AuCu3-type ScIn3 in Pm-3m, cubic
functional: DFT-PBEsol
remark: doubtful
DOS within ~0.2 eV of EF: 0.515 states/eV per atom
average Fermi velocity: 5.750 10⁵ m/s